- CuNiBaSi in P6̄m2, no. 187: DFT (r2SCAN) volume 20 Å³/atom